sapphire (Al2O3), complex of a F-for-O substitution and H at an interstitial site (F_O–H_i), spin magnetic moments of 0 and 1 μB in charge states +2 and +1, respectively, metastable in charge state +2 / HISS (remark: one charge is never the lowest (negative U); the pair isn't bound at some charges; from an extrapolated curve; such values missed their lab check) / Franck–Condon shift dFC in charge state +1, from the geometry of charge state +2 4.54 eV
alpha-quartz SiO2 (space group P3221), Zr on Si's site next to interstitial O, net spin 1 μB at charge -1 and 0 μB at charge -2, in a metastable form at charge -1 / HISS (remark: such values missed their lab check) / Franck–Condon shift dFC in charge state -1, from the geometry of charge state -2 1.96 eV / Huang-Rhys parameter for charge state -1, from the relaxed geometry of charge state -2 52 / effective phonon energy at charge -1, -1/-2 configuration coordinate 33 meV / Franck–Condon shift dFC in charge state -2, from the geometry of charge state -1 2.18 eV / Huang-Rhys parameter for charge state -2, from the relaxed geometry of charge state -1 51 / effective phonon energy at charge -2, -1/-2 configuration coordinate 39 meV
tetragonal rutile SnO2, Tc-for-Sn substitution (TcSn), net spin moment: 2 μB for charge +1, 3 μB for charge 0 / HISS (remark: such values missed their lab check) / Franck–Condon shift dFC in charge state +1, from the geometry of charge state 0 0.94 eV / Huang-Rhys parameter for charge state +1, from the relaxed geometry of charge state 0 16 / effective phonon energy at charge +1, +1/0 configuration coordinate 55 meV / Franck–Condon shift dFC in charge state 0, from the geometry of charge state +1 1.01 eV / Huang-Rhys parameter for charge state 0, from the relaxed geometry of charge state +1 17 / effective phonon energy at charge 0, +1/0 configuration coordinate 55 meV
rutile TiO2, Mn-for-Ti substitution (MnTi), net spin moment: 4 μB for charge -1, 5 μB for charge -2 / r²SCAN (remark: depends on the cell's size; from an extrapolated curve; such values missed their lab check) / Franck–Condon shift dFC in charge state -2, from the geometry of charge state -1 0.83 eV / Huang-Rhys parameter for charge state -2, from the relaxed geometry of charge state -1 18
monoclinic ZrO2 (space group P21/c), Zn-for-Zr substitution (ZnZr), net spin moment: 0 μB for charge 0, 1 μB for charge -1 / DD-r2SCAN (remark: one charge is never the lowest (negative U); such values missed their lab check) / Franck–Condon shift dFC in charge state -1, from the geometry of charge state 0 4.04 eV
HfZrO4 (space group Pc), N-for-O substitution (NO), O position, neighbour shell 2 Hf + 1 Zr averaging 2.11 Å, spin moment 0 μB at q = +1, 1 μB at q = 0 / DD-r2SCAN (remark: a lower electronic state was found; one charge is never the lowest (negative U); from an extrapolated curve; such values missed their lab check) / Franck–Condon shift dFC in charge state 0, from the geometry of charge state +1 4.56 eV
bixbyite In2O3 (space group Ia-3), complex of a N-for-O substitution and an In vacancy (NO–VIn), In site surrounded by 6 O atoms averaging 2.19 Å away, m_tot(q = +1) = 1 μB, m_tot(q = 0) = 2 μB, q = +1 not in its ground-state configuration / DD-r2SCAN (remark: one charge is never the lowest (negative U); from an extrapolated curve; such values missed their lab check) / Franck–Condon shift dFC in charge state 0, from the geometry of charge state +1 1.70 eV / Huang-Rhys parameter for charge state 0, from the relaxed geometry of charge state +1 57
wurtzite ZnO (space group P63mc), complex of a Mg-for-Zn substitution and an O vacancy (MgZn–VO), net spin moment: 1 μB for charge +1, 0 μB for charge 0 / HSE (remark: one charge is never the lowest (negative U); the pair isn't bound at some charges; such values missed their lab check) / Franck–Condon shift dFC in charge state +1, from the geometry of charge state 0 1.09 eV / Huang-Rhys parameter for charge state +1, from the relaxed geometry of charge state 0 60 / effective phonon energy at charge +1, +1/0 configuration coordinate 15 meV / Franck–Condon shift dFC in charge state 0, from the geometry of charge state +1 1.07 eV / Huang-Rhys parameter for charge state 0, from the relaxed geometry of charge state +1 44 / effective phonon energy at charge 0, +1/0 configuration coordinate 21 meV